r2SCAN+SOC run on triclinic C₃₀H₃₄O₂ (#2) finished: energy separation of the spin-split valence bands = 0.00 meV, valence-band spin-splitting strength α_v = 0.00 eV Å, magnitude of the conduction-band spin splitting = 0.00 meV, conduction-band spin-splitting coefficient α = 0.00 eV Å